First-principles data

At the r²SCAN level, MgFe2As2 in P2/c shows an energy lowering from the most stable collinear to a non-collinear spin structure of 0.0 meV per magnetic atom, a noncollinear stabilization energy with the crystal structure held fixed of 0.0 meV per magnetic atom, an E(lowest coplanar or collinear) − E(noncoplanar) of 0.0 meV per magnetic atom, a stabilisation energy of the lowest-energy order found (collinear or non-collinear) with respect to the candidate's own magnetic order of 0.0 meV per magnetic atom, a net moment per magnetic atom from an unconstrained noncollinear calculation of 0.00 Bohr magnetons and a magnetisation μ₀M with spins free to rotate of 0.00 T.

At the r²SCAN+U level, hexagonal FeInO3 in P63/mmc shows an energy lowering from the most stable collinear to a non-collinear spin structure of 13.0 meV per magnetic atom, a noncollinear stabilization energy with the crystal structure held fixed of 16.8 meV per magnetic atom, an E(lowest coplanar or collinear) − E(noncoplanar) of 0.0 meV per magnetic atom, a stabilisation energy of the lowest-energy order found (collinear or non-collinear) with respect to the candidate's own magnetic order of 13.0 meV per magnetic atom, an angle between the nearest non-collinear spins of 120 degrees and a net moment per magnetic atom from an unconstrained noncollinear calculation of 0.00 Bohr magnetons.

At the r²SCAN level, K<sub>2</sub>CuIO<sub>6</sub> in R3 shows an energy lowering from the most stable collinear to a non-collinear spin structure of 0.6 meV per magnetic atom, a noncollinear stabilization energy with the crystal structure held fixed of 0.5 meV per magnetic atom, an E(lowest coplanar or collinear) − E(noncoplanar) of 0.0 meV per magnetic atom, a stabilisation energy of the lowest-energy order found (collinear or non-collinear) with respect to the candidate's own magnetic order of 1.0 meV per magnetic atom, an angle between the nearest non-collinear spins of 120 degrees and a net moment per magnetic atom from an unconstrained noncollinear calculation of 0.00 Bohr magnetons.

At the r²SCAN level, Al<sub>2</sub>Cr<sub>2</sub>S<sub>5</sub> in P1 shows an energy lowering from the most stable collinear to a non-collinear spin structure of 0.0 meV per magnetic atom, a noncollinear stabilization energy with the crystal structure held fixed of 0.0 meV per magnetic atom, an E(lowest coplanar or collinear) − E(noncoplanar) of 0.0 meV per magnetic atom, a stabilisation energy of the lowest-energy order found (collinear or non-collinear) with respect to the candidate's own magnetic order of 0.0 meV per magnetic atom, a net moment per magnetic atom from an unconstrained noncollinear calculation of 0.00 Bohr magnetons and a magnetisation μ₀M with spins free to rotate of 0.00 T.